First-principles data

| formula | symmetry | functional | average QTAIM charge of Sc [e] | average QTAIM charge of W [e] | average QTAIM charge of Ga [e] | average QTAIM charge of C [e] |
|---|---|---|---|---|---|---|
| Sc2W4Ga3C3 | C2/c | r2SCAN | 1.57 | 0.91 | -0.54 | -1.72 |